HSE06 hybrid DFT gives V(O) in argutite (GeO2) an ε(+2/0) − Ev of 2.63 eV and an Ec − ε(+2/0) of 1.11 eV.